Simulation summary

an antiparallel bilayer of SnS2 with its upper layer shifted 5/12 of the cell's long diagonal from AbC CbA stacking (under a vertical pressure of 8 GPa, sites lettered from the bottom, anions in capitals, AbC AcB is at 1/3) was studied in r2SCAN+rVV10 (remark: not checked against measurements), where its H − H(AbC AcB) equals 45.51 meV per unit cell, its interlayer distance between facing atomic planes equals 2.471 Å and its Δφ (electrostatic potential in vacuum, above minus below) equals 57.5 mV.